DFT results

β-Si<sub>3</sub>N<sub>4</sub>(0001) (NH<sub>2</sub>: 6.0 nm⁻², NH: 6.0 nm⁻²), band of the Si-N stretch of NH2 bonded to Si (mixed with the motion of the slab's own bonds; 9 modes per cell), computational cell 1.5 nm² in area by r²SCAN+rVV10 (remark: such values missed their lab check in r2SCAN+rVV10) => harmonic wavenumber of the band's lowest mode 820 cm-1, harmonic wavenumber of the band's highest mode 852 cm-1, harmonic wavenumber (as seen by a field normal to the surface) 852 cm-1, harmonic wavenumber (as seen by a field parallel to the surface) 820 cm-1
amorphous Ga-Zn mixed oxide with a molar Ga-to-Zn ratio of 2:1, O atom (bonded to 2 Ga and 1 Zn at 1.82 to 1.99 Å) (the lower in coupling of 2 such), quenched structure 6, no defects by r²SCAN with semicore states (remark: such values missed their lab check; a learned potential made the glass; the sign means little, as η is near 1) => quadrupole coupling C_Q of ¹⁷O 5.31 MHz
amorphous InGaZnO<sub>4</sub> with an amorphous SiO<sub>2</sub> overlayer, Ga atom (bonded to 4 O at 1.80 to 1.88 Å; bonded to the added O; 2.9 Å into the amorphous InGaZnO4 from the interface) at interstitial O (charge 0; 1.7 Å into the amorphous InGaZnO4 from the interface) in a stack by HSE06 ΔSCF (remark: atoms' shifts narrowly missed their lab check; one small model of the interface) => core-level Ga 2p binding-energy shift (relative to the same atom without the defect) -0.04 eV
crystalline OsOF<sub>5</sub>, molecular crystal, s.g. Pna2₁, 4 formula units per unit cell by rev-vdW-DF2 (remark: this method missed its lab check on differences between like compounds; melting and decomposition are ignored; this functional's sublimation energies depend on the pseudopotentials) => log10 of the vapor pressure in Pa (-125 °C) -1.2, log10 of the vapor pressure in Pa (-75 °C) 2.7, log10 of the vapor pressure in Pa (-25 °C) 5.0, log10 of the vapor pressure in Pa (25 °C) 6.5, sublimation temperature at a vapor pressure of 1 Torr 189 K